DFT results

| Compound | System | Functional | Remark | Result |
|---|---|---|---|---|
| bare Ru(0001) | reaction RuCpEt(CO)2 → Ru(C5H5)Et(CO)* + CO* (RuCpEt(CO)2 = dicarbonyl(cyclopentadienyl)(ethyl)ruthenium), 1.01 nm² cell | rev-vdW-DF2//r²SCAN+rVV10 | not checked against measurements | reaction energy (from the separated reactants to the adsorbed products, with the surface annealed) -3.34 eV |
| CHCCH* → CHCC* + H* on Mo(321) | - | optB88-vdW//rev-vdW-DF2 | not checked against measurements | reaction energy (each species adsorbed separately) -0.53 eV |